Calculated properties

| Compound | Space group | System | expt. | Method | Remark | Electron effective mass [electron masses] |
|---|---|---|---|---|---|---|
| TlGaTe2 | Ama2 | - | - | HSE06 | - | 0.48 |
| Ag3NbSe2Te2 | Fmm2, orthorhombic | - | - | r2SCAN+rVV10+SOC | - | 0.60 |
| BaP2O4H4 | Ccce, orthorhombic | - | - | BLYP+D3(BJ) | doubtful: it relaxed to a cell whose proportions differ from the given one's by over 8% | 0.58 |
| Sr2GeO4 | Fddd, orthorhombic | +0.8% strain applied along the [100] axis | - | r2SCAN | - | 0.40 |
| Zn2SnSiP4 | I-4 | - | - | r2SCAN | - | 0.40 |
| Al4SiO8 | C2/m | -1.2% biaxial strain in the (001) plane | - | PBEsol | - | 0.40 |
| Cs2H2Te | C2/c | +2% biaxial strain in the (010) plane, other dimensions held | - | PBEsol | - | 0.55 |
| C23H6F10O2S2 | P-1, triclinic | - | - | LDA | doubtful | 7.10 |
| CH4 | I-43m, cubic | at p = 1 GPa | - | mBEEF | - | 0.64 |
| MgCd5Se3Te3 | Pm, monoclinic | - | - | SCAN | - | 0.10 |
| CdI3 | C2 | +1.6% biaxial strain in the (100) plane | - | mBEEF | doubtful | 1.60 |
| Sr2Pb3O8 | C2/m, monoclinic | - | - | r2SCAN | - | 0.37 |
| C10H8I2N2Ni | C2/c, monoclinic | fixed C10H8I2N2Pt cell | - | TASK | doubtful | 3.99 |
| Ga3Al2P4Sb | Imm2 | +4.5% biaxial strain in the (001) plane, other dimensions held | - | OFR2 | - | 0.10 |
| PbIn2SnO6 | R-3, rhombohedral | - | - | LDA | - | 0.27 |
| Hg2PbSiP4 | I-4, tetragonal | - | - | r2SCAN | doubtful: the gap is so narrow that the bands may be inverted | 0.02 |
| SrCu6F8 | R-3, rhombohedral | - | - | PBEsol | - | 1.09 |
| CsSiS3 | P-1, triclinic | - | - | LDA | - | 0.87 |
| Bi2AlS4I | C2/m, monoclinic | - | - | HLE17 | doubtful | 0.48 |
| C6H9N3S2 | P21 | -1.2% biaxial strain in the (001) plane | - | r2SCAN+D3(BJ) | - | 2.70 |
| Si | C2/m, monoclinic | +3.6% biaxial strain in (010), no Poisson relaxation | unstrained Si (phase not stated): electron mass = 0.19 m_e (lowest value of the anisotropic mass) | LDA | - | 0.27 |
| ordered Sc0.4Ga0.2Al0.4N | I-4m2, tetragonal | - | - | mBJ | - | 1.06 |
| Al7AsSb6 | I-4m2, tetragonal | - | - | mBEEF | - | 0.26 |
| ordered AlP0.2Sb0.8 | R3m, rhombohedral | - | - | HSE06 | - | 0.18 |
| MgCd5ZnTe7 | R3m, rhombohedral | -1% strain applied along the [11-20] axis | - | PBEsol | - | 0.08 |
| La2NiZnO6 | C2/m, monoclinic | - | - | HSE06 | - | 0.83 |
| Mg2RuH6 | Fm-3m, cubic | at p = 6 GPa | - | r2SCAN | - | 0.72 |
| CS14 | R-3m, rhombohedral | at p = 0.5 GPa | - | TASK | doubtful | 0.81 |
| GeBr4 | C2/c, monoclinic | at p = 8 GPa | - | r2SCAN | - | 1.02 |
| ordered In0.5Ga0.5S0.5Se0.5 | - | two-dimensional (2D) nanosheet, in-plane ε_xx = ε_yy = -0.75% | - | PBEsol | - | 0.30 |
| Kr | Fm-3m | - | Kr (solid, Fm-3m): electron mass = 0.5 m_e (from Wannier series of methyl iodide impurity, impurity absorption spectra) | HSE03 | - | 0.53 |
| Zn2CdSe3 | Cmc21, orthorhombic | fixed Zn2CdS3 cell | - | LAK | - | 0.16 |